{"compound": "VCr2Pt8", "space_group": "Immm", "system": "(001) surface, 17.3 Å film", "method": "PBEsol", "specific surface energy [J/m2]": 2.3}
{"compound": "rhombohedral ZnAlAsS(11-20) slab", "space_group": "R3m", "system": "3.9 Å thick", "method": "LDA", "remark": "doubtful: it includes the strain energy of another functional's geometry", "specific surface energy [J/m2]": 0.7}
{"compound": "trigonal MgYAlGe2(11-20) slab", "space_group": "P3m1", "system": "4.2 Å thick", "method": "PET-OMat-S (machine-learned potential)", "specific surface energy [J/m2]": 0.8}
{"compound": "tetragonal Ag4TeO5(001) slab", "space_group": "I4/m", "system": "3.9 Å thick", "method": "r2SCAN+SOC", "remark": "doubtful: it includes the strain energy of another functional's geometry", "specific surface energy [J/m2]": 0.6}